At the BEEF-vdW level, the Bi_{Te} defect (site 3 of 3) in trigonal Mg4Zn4S5Te3 (P3m1) (on 1 of 9 sublattice sites) (remark: doubtful: the moment doesn't fit the electron count, so bands are partly filled on this k-mesh) shows a computed gap between filled and empty levels of 0.000 eV.
According to DFT (r2SCAN), the (100) surface of AmOCl (P4/nmm) (5.9 Å film) has a largest spin moment on one atom of 6.063 μB.
At the DFT (r2SCAN) level, the neutral As_{Al} defect in triclinic In5AlAs6 (P-1) (48 atoms per supercell, pure elements as reference) shows a formation energy of 0.85 eV.
According to PET-OMAD-S (machine-learned potential), Mg3Hg2Se5 (I-4m2) has a lowest optical phonon at the zone centre (negative if imaginary) of 16.92 cm⁻¹.
At the N12 level, rhombohedral BaSr3O3 (R3m) shows a hole mass (harmonic mean over directions) of 1.202 m_e, a shear modulus (Hill average) of 13.16 GPa, a Young's modulus (Hill average) of 35.68 GPa, a highest zone-centre vibration of the computed cell of 352.1 cm⁻¹, an energy of mixing from Ba4O3 and Sr4O3 in the P-43m structure of 8.058 meV/atom and a Poisson's ratio (Hill average) of 0.355.
At the optB88-vdW level, the In_{Sn} defect in tetragonal Cu2ZnSnS4 (P-42c) (on 1 of 4 sublattice sites) (remark: doubtful: it includes the strain energy of another functional's geometry) shows a substitution energy of -0.29 eV.
At the optB86b-vdW level, hexagonal Pd2Ge (P-62m) (remark: doubtful: it includes the strain energy of another functional's geometry) shows a formation energy of -0.53 eV per atom.
According to SevenNet-0 (machine-learned potential), orthorhombic MnFe3Co2Ni4 (Pmm2) has a volume of 10.9 Å³ per atom.